Simulation summary

optB88-vdW//rev-vdW-DF2 gives the reaction Si(CH3)(OH)* → SiCH3* + OH* on Mo(110) (remark: not checked against measurements) a reaction energy (each species adsorbed separately) of -0.70 eV. RPBE//rev-vdW-DF2 gives CH3CH2NHCH3(ads) → CH3CHNHCH3(ads) + H(ads) on the Ru(0001) surface (remark: not checked against measurements) a reaction energy (each species adsorbed separately) of -0.11 eV.